Calculated properties

amorphous indium zinc oxide with an atomic In:Zn ratio of 1:3, O atom (bonded to 1 In and 2 Zn; to 1 In and 3 Zn without the defect; 3.06 Å from the defect) at an O vacancy holding one H (charge +1; as H on metal; the missing O was bonded to 3 In and 1 Zn; nearest metals Zn at 2.0 Å, In at 2.1 Å, In at 2.2 Å, In at 2.7 Å and Zn at 2.8 Å) | LAK on r2SCAN geometries (remark: such values missed their lab check; a learned potential made the glass) | C_Q(¹⁷O) 4.40 MHz
β-Si₃N₄, complex of a vacancy on the nitrogen sublattice and silicon on the nitrogen site, 3-fold Si-coordinated N site (mean distance 1.73 Å) and 3-fold Si-coordinated N site (mean distance 1.74 Å), total magnetic moment 1 μB for q = +1 and 0 μB for q = 0, metastable configuration for q = 0 | DD-r2SCAN (remark: such values missed their lab check) | vertical emission energy for recombination of a conduction band electron with the defect in charge state +1 3.30 eV | Franck-Condon photoionization energy for electron release from charge 0 5.29 eV | vertical emission energy for recombination of a valence band hole with the defect in charge state 0 1.66 eV | Franck-Condon photoionization energy for hole release from charge +1 3.66 eV
reaction Ru(acac)2(CO)2(g) + 2 O3(g) → Ru(s) + 12 CO(g) + 7 H2(g), acac: acetylacetonate | RPBE//rev-vdW-DF2 (remark: this method missed its lab check, putting depositions too far uphill) | electronic energy change of the reaction, ΔE -0.96 eV | ΔG at 200 °C with each gas at 1 bar -14.05 eV | ΔG at 300 °C with each gas at 1 bar -16.35 eV | ΔG at 400 °C with each gas at 1 bar -18.65 eV
aqueous cleavage of the Si-N bond of SiH-NH at a corner of the cage Si4(NH)6, whose other corners bear H (a cluster model of silicon nitride) by acid hydrolysis with H3O⁺, microsolvated by 3 extra waters, 1 mol/L etchant, associative route | PBE0-D3(BJ)/SMD//B3LYP-D4 (remark: this method missed its lab check; rough, as its top isn't a saddle; ωB97M-V's Si-N barriers are far below those from measured etch rates) | ΔG‡(25 °C, largest rise from reactants or any earlier minimum) 12.8 kJ mol⁻¹ | per-bond log10 TST rate (rate in s⁻¹) for 1 M etchant at T = 25 °C 10.5
amorphous InGaZnO4 of low density (5.24 g/cm³), Ga atom (bonded to 4 O at 1.82 to 1.89 Å) (the 3rd highest in coupling of 3 such), defect-free, quenched sample 7 | r2SCAN with semicore states (remark: such values missed their lab check; a learned potential made the glass) | ⁷¹Ga quadrupole coupling constant (C_Q) -18.7 MHz
amorphous Ga-Zn oxide (Ga:Zn = 1:2), O atom (bonded to 1 Ga and 3 Zn; 3.70 Å from the defect) at an O vacancy (charge +2; the missing O was bonded to 1 Ga and 2 Zn; nearest metals Zn at 2.1 Å, Ga at 2.5 Å, Zn at 2.5 Å, Ga at 2.6 Å and Ga at 3.7 Å) | HSE06 on r2SCAN geometries (remark: such values missed their lab check; a learned potential made the glass; the sign means little, as η is near 1) | C_Q(¹⁷O) -2.19 MHz
hydrogen interstitial near the heterointerface of an amorphous Al₂O₃ film on amorphous SiO₂, depth of 3.6 Å in amorphous SiO₂ from interface 2, 1 O neighbor(s) in charge state +1, 1 Si neighbor(s) in charge state -1 | HISS (remark: one site in one model; a metastable level in HSE06; a lower state of another sort isn't counted; the same calculation in HSE06 missed its lab check) | E_t − E_v (+1/0), a-Al₂O₃ 5.62 eV | E_t − E_v (0/-1), a-Al₂O₃ 4.04 eV
Fe–Nb pair (neutral atoms, isolated), lowest electronic state found, head-on collision, vs. center-of-mass energy | scalar-relativistic MP2 (remark: not checked against measurements; less sure, as one determinant describes the pair poorly; far from CCSD(T), as second order isn't enough) | apsis of the collision at 1 eV 1.363 Å | apsis of the collision at 3 eV 1.342 Å | apsis of the collision at 10 eV 1.283 Å | apsis of the collision at 30 eV 1.170 Å